Within r2SCAN+rVV10, the band of the N-H stretch of weakly hydrogen-bonded NH bonded to two Si (one mode per cell) at the reacting site after the step N-H* + SiMe3(NMe2) → N-SiMe3* + HNMe2 on NH2/H-terminated Si(100)-(2×1) (one of each per dimer, all NH2 on the same side of the dimer row) (lateral cell size 1.2 nm²) (remark: the product may have lower forms; rough for a hydrogen-bonded group) is found to have an anharmonicity-corrected wavenumber (Morse model) of 3188 cm^-1.
Within r2SCAN-D4//ωB97X-D3(BJ), dissociative electron ionisation of an isolated AsH2Br molecule into AsHBr⁺, atomic hydrogen and 2 outgoing electrons (remark: not checked against measurements) is found to have a thermochemical threshold E_th(0 K) of 11.72 eV.
The reaction nPrCOOH → C4H7O2* + H* (by O-H scission; nPrCOOH = butanoic acid) on amorphous Al2O3 with 7.2×10¹⁴ OH/cm² (surface cell area 1.11 nm², p = 10 Pa) was studied in transition-state theory on HSE06-D3(BJ)//r2SCAN+rVV10 (remark: r2SCAN+rVV10 missed its lab check on sticking probabilities; one patch of a glass that a learned potential made; the slab has a lower form; with estimated vibrations), where its common logarithm of the forward reaction rate coefficient (per second, from the adsorbed state) at 250 °C equals 9.8.
The (3,1) single Shockley-type stacking fault on (0001) in SiC [No. 186] (4H stacking, Zhdanov indices ordered towards the Si face, with a fault periodicity of 50 Å) was studied in HSE06 on r2SCAN geometries (remark: a shift away from the gap comes only from the repetition), where its theoretical bandgap narrowing equals 0.224 eV, its valence band maximum relative to that of the perfect crystal equals -0.003 eV and its CBM shift relative to the perfect crystal equals -0.228 eV.
Within r2SCAN+rVV10, indium and niobium co-doped tetragonal-phase ZrO2 (P42/nmc), at 6.25% and 6.25% of cation sites, respectively (stress-free, Zr28In2Nb2O64 SQS supercell, one configuration) is found to have an average Z*_Born(In) of 3.67 e, an average Z*_Born(Zr) of 5.45 e, an average Z*_Born(Nb) of 6.21 e and an average Z*_Born(O) of -2.69 e.
Within r2SCAN, an O atom (bonded to 1 Ga and 2 Zn; 2.51 Å from the defect) at an O vacancy (charge +2; the missing O was bonded to 2 In and 2 Zn; nearest metals Zn at 2.1 Å, In at 2.3 Å, In at 2.4 Å, Zn at 2.6 Å and Ga at 3.2 Å) in amorphous InGaZnO4 (remark: such values missed their lab check; a learned potential made the glass) is found to have a ¹⁷O quadrupole coupling C_Q (eQV_zz/h) of 5.52 MHz and a quadrupolar asymmetry parameter η_Q of 0.23.
Within ωB97X-D3(BJ), the product complex of the gas-phase ligand exchange SnCl2 + Zn(C2H5)2 → Sn(C2H5)Cl + Zn(C2H5)Cl (singlet) is found to have a distance between the Sn and Cl atoms whose bond is broken in the reaction of 2.59 Å, a MBO of the Sn–Cl bond that breaks in the reaction of 0.52, a distance between the Zn and C atoms whose bond is broken in the reaction of 3.64 Å, a MBO of the Zn–C bond that breaks in the reaction of 0.00, a distance between the Sn and C atoms that become bonded in the reaction of 2.19 Å and a MBO(Sn–C) for the bond formed during the reaction of 1.01.
SiHF2 on the Si-terminated (021) facet of TiSi2 in the C49 structure (axis convention a < c < b) was studied in optB88-vdW//rev-vdW-DF2 (remark: the same calculation in rev-vdW-DF2 missed its lab check), where its energy of formation from HF(g), SiH4(g) and H2(g) equals -3.26 eV.
An N atom (in C6H18N3Si; bonded to 2 C and Si; one of 2 alike) of the adsorbed product of the step O-H* + SiH(NMe2)3 → O-Si(NMe2)3* + H2 on α-cristobalite SiO2(101) slab with single (Q3) silanols at a coverage of 4.9 nm⁻² (0.61 nm⁻² coverage) was studied in r2SCAN ΔSCF on r2SCAN+rVV10 geometries (remark: its lab check passed, but had no case like this; the product may have lower forms), where its N 1s XPS peak position on a binding-energy scale zeroed at the adsorbate-free surface's vacuum level and calibrated with one measured line equals 403.98 eV.
Within r2SCAN+rVV10//rev-vdW-DF2, the reaction Al(iPr-amd)* → Al* + iPr-amd* on Al/Ni-terminated NiAl(110) (iPr-amd: N,N'-diisopropylacetamidinate) (remark: the same calculation in rev-vdW-DF2 missed its lab check) is found to have a forward activation barrier from the adsorbed reactant of 2.40 eV.
Within PBEsol on r2SCAN+rVV10 geometries, rutile TiO2 with 1 Si for Ti in 16 formula units (stress-free, space group Fmmm, the ideal rutile cell's axes a ≤ b) (remark: not checked against measurements) is found to have an average a-axis dynamical effective charge of oxygen of -3.01 e, an average Born effective charge of O along the b axis of -3.01 e and a mean Born effective charge Z*_cc of O of -3.65 e.
adsorbed CH4 on Co/Si-terminated CoSi2(110) was studied in detailed balance with unit sticking on r2SCAN+rVV10//rev-vdW-DF2 (remark: the same calculation in rev-vdW-DF2 missed its lab check on binding energies), where its desorption rate constant at 200 °C, log10(k/s⁻¹) equals 10.8, its desorption rate constant at 300 °C, log10(k/s⁻¹) equals 11.0 and its desorption rate constant at 400 °C, log10(k/s⁻¹) equals 11.0.